In6Te3SeS2, 2D slab
functional: r2SCAN+D4
remark: doubtful
CBM depth below vacuum: 4.22 eV

(11-20)-oriented trigonal ordered In0.5Al0.5YN2 surface (P3m1), 3.6 Å film
functional: RPBE
CBM depth below vacuum: 1.59 eV

akimotoite (magnesium metasilicate), (10-11) slab, 3.9 Å film
functional: LDA
CBM depth below vacuum: 2.66 eV

(001)-oriented orthorhombic AlSc2N3 surface (Cmcm), 8.7 Å film
functional: HSE06
CBM depth below vacuum: 2.33 eV